Formula  Symmetry  System  Theory  Remark  Result  measured
Ta<sub>2</sub>O<sub>5</sub> (ditantalum pentoxide)  Fm-3m  -  hybrid DFT (HSE06)  -  magnetization M 0.00 μB per atom  -
GaTeI  Pnma  -  r2SCAN+D4  -  cell volume per atom 35.4 Å³ per atom  -
K<sub>2</sub>NaSrCaY<sub>3</sub>Mn<sub>4</sub>O<sub>16</sub>  P-1  -  DFT (r2SCAN)  -  cell volume per atom 12.1 Å³ per atom  -
PtTe  R-3m  (0001) surface  r2SCAN+rVV10  -  surface energy γ 0.32 J/m2  -
KNaCuNbOTe<sub>3</sub>  P2<sub>1</sub>/c  -  DFT (r2SCAN)  -  shear modulus 6 GPa; E 17 GPa  -
LaV<sub>3</sub>O<sub>9</sub>  P2<sub>1</sub>/m  -  hybrid DFT (HSE06)  -  cell volume per atom 13.4 Å³ per atom  -
Mn<sub>3</sub>Fe<sub>2</sub>Ge<sub>2</sub>Si  Ibam  -  DFT (r2SCAN)  -  bulk modulus B 145 GPa  -
CoHfO<sub>3</sub>  R-3  -  r2SCAN+U  -  magnetization M 0.00 μB per atom  -
WBeSi<sub>10</sub>C<sub>12</sub>  P-42m  -  DFT (r2SCAN)  -  shear modulus 165 GPa; E 396 GPa  -
Ba<sub>10</sub>CoMo<sub>9</sub>O<sub>40</sub>  I-4  -  r2SCAN+U  -  cell volume per atom 16.7 Å³ per atom  -
WSeS  P-3m1  -  r2SCAN+rVV10  -  density ρ 8.43 g/cm^3; E<sub>hull</sub> (compound itself excluded from the hull) 11 meV/atom; cohesive energy (E<sub>coh</sub>) 5.48 eV/atom  -
AgZnAsO<sub>4</sub>(0001)  P6<sub>3</sub>  -  DFT (r2SCAN)  may be polar  surface energy γ 0.55 J/m2  -
SrMgCdP<sub>2</sub>(102)  P2<sub>1</sub>/c  -  DFT (r2SCAN)  -  surface energy γ 0.57 J/m2  -
Hf15Ti4C16As4  R-3m  -  r2SCAN+rVV10  -  E<sub>hull</sub> (compound itself excluded from the hull) 34 meV/atom; electronic density of states at the Fermi level N(E<sub>F</sub>) 0.26 per eV per atom  -
Hf<sub>2</sub>V<sub>6</sub>O<sub>19</sub>  I4/m  -  hybrid DFT (HSE06)  -  cell volume per atom 17.6 Å³ per atom  -
Ag2MoO5  P-1  -  r2SCANh  -  E<sub>form</sub> -1.03 eV/atom  -
KNi2Ga4  P4/mmm  -  DFT (r2SCAN)  -  cell volume per atom 19.3 Å³ per atom  -
NaSr<sub>4</sub>SnSe<sub>2</sub>S<sub>2</sub>  Pmmn  neutral vacant Se site (VSe)  DFT (r2SCAN)  -  change in net magnetic moment per vacancy 0.02 μB  -
CoGa<sub>2</sub>  Fddd  -  DFT (r2SCAN)  -  bulk modulus B 137 GPa  -
FeSi (iron monosilicide)  Pm-3m  -  DFT-PBEsol  -  E<sub>form</sub> -0.62 eV/atom  FeSi (P213): formation enthalpy = -19.2 kcal/mol, or -0.416 eV/atom (298 K, listed as formation energy)
RuIrTe<sub>4</sub>  P2<sub>1</sub>/c  -  DFT (r2SCAN)  -  magnetization M 0.00 μB per atom  -
Sc<sub>2</sub>Rh<sub>3</sub>Hg<sub>2</sub>  I4/mmm  -  DFT (r2SCAN)  -  cell volume per atom 17.6 Å³ per atom  -
TiCu<sub>2</sub>Zn  Fm-3m  -  DFT (r2SCAN)  -  bulk modulus B 148 GPa  -
ordered Ga<sub>0.5</sub>Al<sub>1.5</sub>O<sub>3</sub>  Cm  -  DFT (r2SCAN)  -  shear modulus 103 GPa; E 264 GPa  -
Zr2Ge3  Pmmn  (113) surface  DFT (r2SCAN)  -  surface energy γ 1.39 J/m2  -
Zr<sub>3</sub>Ta<sub>2</sub>BeGa<sub>3</sub>(11-20)  P6<sub>3</sub>/mcm  -  DFT-PBEsol  -  E<sub>vac</sub> − E<sub>F</sub> 4.19 eV  -
CaCN<sub>2</sub> (calcium carbodiimide)  P6<sub>3</sub>/mmc  -  hybrid DFT (HSE06)  -  calculated band gap 4.84 eV  -
LaAlN<sub>2</sub>  P2<sub>1</sub>2<sub>1</sub>2<sub>1</sub>  -  DFT (r2SCAN)  -  E<sub>form</sub> -1.44 eV/atom  -
CuIn5Se4S4  F-43m  -  r2SCAN+rVV10  -  magnetization M 0.00 μB per atom  -
KLa<sub>3</sub>PdPtTe<sub>3</sub>  P-3m1  -  r2SCAN+rVV10  -  shear modulus 14 GPa; E 38 GPa  -
TlBi2In3S9  P21/m  -  HSE06+D3  -  calculated smallest direct band-gap energy E<sub>g</sub>,dir 2.37 eV; density ρ 6.11 g/cm^3; E<sub>hull</sub> (compound itself excluded from the hull) 33 meV/atom  -
tetragonal BiOBr  P4/nmm  -  DFT (LDA)  -  bulk modulus B 46 GPa  -